Simulation summary

Task: estimate the vdW-DF3-opt1 result for R-niobia (space group C2/m) (uniaxial [001] strain of +1.2%).
Answer: CBM effective mass 0.66 m_0
Experimentally, unstrained Nb2O5 (phase not stated) has an electron mass of 3 m_e (density-of-states).

Task: estimate the r2SCAN+D3(BJ)-ATM result for LiH4PCO3 (space group P2_1/c) (uniaxial [010] strain of +1.2%) (remark: doubtful: the cell may not be fully relaxed).
Answer: CBM effective mass 0.61 m_0

Task: estimate the HLE17 result for MgZnPbCrO6 (space group R3) (remark: doubtful).
Answer: CBM effective mass 4.53 m_0

Task: estimate the HSE result for lithium persulfide (space group P6_3/mmc) (biaxially strained by +4.5% in the (0001) plane, cell otherwise fixed).
Answer: CBM effective mass 0.71 m_0

Task: estimate the GGA-PBEsol result for SrPS4 (space group P-1) (remark: doubtful).
Answer: CBM effective mass 1.72 m_0

Task: estimate the r2SCAN+D3(BJ)-ATM result for NaLi2AgI4 (space group Aem2).
Answer: CBM effective mass 0.35 m_0

Q: What does r²SCAN give for CaGeTe2 (space group Imma)?
A: The CBM effective mass is 0.12 m_0.

Task: estimate the v2-sregTM result for MgSbF5 (space group Immm) (remark: doubtful).
Answer: CBM effective mass 0.84 m_0

Q: What does HSE give for Sr3AsClBr2 (space group P4/mmm)?
A: The CBM effective mass is 0.40 m_0.

Q: What does r²SCAN give for ordered Y2Ga0.5In0.5N3 (space group C2/m)?
A: The CBM effective mass is 0.40 m_0.

Q: What does rVV10 give for C2H4N2Se2 (space group P2_1/c) (in the C2H4N2S2 lattice)?
A: The CBM effective mass is 1.09 m_0.

Q: What does r2SCAN+D4 give for C4H4Cl2 (space group P-1)?
A: The CBM effective mass is 1.43 m_0.

Q: What does r²SCAN give for Gd2S3-type yttrium(III) oxide (space group Pnma) (biaxially strained by +1.6% in the (001) plane, cell otherwise fixed)?
A: The CBM effective mass is 0.74 m_0.

Task: estimate the LDA result for Pb3Cd2S5 (space group I4/mmm) (biaxially strained by +1.5% in the (100) plane, cell otherwise fixed).
Answer: CBM effective mass 0.23 m_0

Task: estimate the MVS result for ordered SrSe0.25Te0.75 (space group Cmmm) (uniaxial [100] strain of +1.2%) (remark: doubtful).
Answer: CBM effective mass 0.37 m_0

Q: What does r²SCAN give for FeSi2 (space group Cmce) (-2% biaxial strain in the (010) plane) (remark: doubtful: two programs disagree under PBEsol)?
A: The CBM effective mass is 5.01 m_0.

Q: What does r2SCAN+D4 give for C14H12N2Se4 (space group P-1) (under 2 GPa pressure) (remark: doubtful)?
A: The CBM effective mass is 0.83 m_0.

Q: What does GGA-PBEsol give for Rb3K2CuAsP (space group R-3m) (R-3m configuration, 100% heteroatomic pairs)?
A: The CBM effective mass is 0.21 m_0.

Task: estimate the r2SCAN+rVV10 result for gallium(II) bromide (space group C2/m).
Answer: CBM effective mass 0.40 m_0

Q: What does r²SCAN give for Na2ZnSnS4 (space group I-42m)?
A: The CBM effective mass is 0.28 m_0.

Task: estimate the LDA result for Mg2Zn4SeTe5 (space group P3m1).
Answer: CBM effective mass 0.13 m_0

Q: What does GGA-PBEsol give for GaAl2As3 (space group P3m1)?
A: The CBM effective mass is 0.08 m_0.

Task: estimate the r²SCAN result for willemite-II silicon nitride ((001) plane strained biaxially by +1%).
Answer: CBM effective mass 0.58 m_0
In experiments on Si3N4 (amorphous), the electron mass is 0.5 m_e (film, approximate value).

Task: estimate the HSE result for LaYO2Te (space group I4mm) ((001) plane strained biaxially by -0.8%).
Answer: CBM effective mass 2.93 m_0